Computed values

MgZn7Co16S32 (space group P-43m, #215), (100) surface, treated as non-magnetic by DFT-r2SCAN => ionization potential 5.6 eV
Sr2InO3I (space group P4/nmm, #129), (001) surface by r²SCAN+rVV10 => ionization potential 6.7 eV
GaSe (space group C2/m, #12), (001) surface by r²SCAN+rVV10 => ionization potential 5.3 eV [measured: GaSe (phase not stated): ionisation energy = 5.4 eV]
BaMg2P2 (space group P-3m1, #164), (01-11) surface by DFT-r2SCAN => ionization potential 3.8 eV
CaC2 (space group C2/m, #12), (010) surface by DFT-r2SCAN => ionization potential 3.2 eV
AgAlTe2 (space group Pmc21, #26), (010) surface by DFT-r2SCAN => ionization potential 5.0 eV
CrSeBr (space group Pmmn, #59), (001) surface by r²SCAN+rVV10 => ionization potential 6.3 eV
Cu2ReCl6 (space group P-3, #147), (0001) surface by r²SCAN+rVV10 => ionization potential 6.0 eV
Cu2Ge3O8 (space group C2/m, #12), (100) surface by DFT-r2SCAN => ionization potential 6.2 eV
Ca4ScAsS4 (space group I4/mmm, #139), (001) surface by DFT-r2SCAN => ionization potential 3.4 eV
Mg3MoN4 (space group P-1, #2), (100) surface by DFT-r2SCAN => ionization potential 4.8 eV
TeO2 (space group P212121, #19), (011) surface by r²SCAN+rVV10 => ionization potential 6.4 eV
In2Ti2O7 (space group C2/m, #12), (111) surface by DFT-r2SCAN => ionization potential 7.1 eV
antifluorite Li2S (space group Fm-3m, #225), (111) surface by DFT-r2SCAN => ionization potential 4.8 eV
CsZr3F13 (space group R-3m, #166), (0001) surface by r²SCAN+rVV10 => ionization potential 8.8 eV
Cs2PbZnO4 (space group I-4, #82), (100) surface by DFT-r2SCAN => ionization potential 3.8 eV